DFT (r2SCAN) run on Y2AuZn7 (C222), Al substituting for Zn (site 2 of 5), 1 in 21 finished: lattice volume change on a per-atom basis = 0.034 %
DFT (r2SCAN) run on Ba3Zn4Ga2 (C2/m, no. 12), Ge-on-Ga substitution, x_Ge = 16.7% finished: lattice volume change on a per-atom basis = -0.496 %
DFT (r2SCAN) run on Y3Rh2AuIn3 (P-62m, no. 189), Cd-on-In substitution, x_Cd = 16.7% finished: lattice volume change on a per-atom basis = -0.165 %
DFT (r2SCAN) run on Ca3InO (Pm-3m, no. 221), Na-on-Ca substitution, x_Na = 8.33% finished: lattice volume change on a per-atom basis = -0.291 %
DFT (r2SCAN) run on Ti3InN (Pm-3m), Zr substituting for Ti, 16.7% Zr finished: lattice volume change on a per-atom basis = 4.602 %
r2SCAN+D3(BJ) run on beta-As2Te3 (R-3m), Nb substituting for Te (6-fold site), 1 in 21 (remark: doubtful: the k-mesh, or the interpolation on it, may be too coarse) finished: lattice volume change on a per-atom basis = -1.198 %
DFT (r2SCAN) run on NiAl2O4 (Fd-3m), Zn substituting for Al, 1 in 16 (remark: doubtful: the cells may be in different spin or electronic states, so their differences needn't come from the stated change) finished: lattice volume change on a per-atom basis = 1.028 %
DFT (r2SCAN) run on Cu2HgSnTe4 (I-42m), Ni substituting for Sn, 1 in 4 (remark: doubtful: the k-mesh, or the interpolation on it, may be too coarse) finished: lattice volume change on a per-atom basis = -3.465 %
DFT (PBEsol) run on RbNa2TaSe4 (I-42m), As substituting for Se, 1 in 16 (remark: doubtful: the cells may differ in a second way, such as a distortion that only some of them made, so their differences needn't come from the stated change) finished: lattice volume change on a per-atom basis = -1.486 %
DFT (r2SCAN) run on ordered Pb2SnSe0.5Te2.5 (P3m1, no. 156), Sb-on-Sn substitution (next to 3 Se and 3 Te), 1/6 substitution (remark: doubtful: the cell may not be fully relaxed) finished: lattice volume change on a per-atom basis = 0.325 %
DFT (PBEsol) run on Yb4Rh7Ge6 (Im-3m, no. 229), Cu-on-Rh substitution (4-fold site), 1/14 substitution finished: lattice volume change on a per-atom basis = -0.236 %
DFT (r2SCAN) run on Mg3LaAl8 (P3m1, no. 156), Ge-on-Al substitution (site 1 of 4), x_Ge = 12.5% finished: lattice volume change on a per-atom basis = -0.009 %
DFT (r2SCAN) run on pyrite-type PdN2 (Pa-3), Hf substituting for Pd, 1 in 8 (remark: doubtful) finished: lattice volume change on a per-atom basis = -4.738 %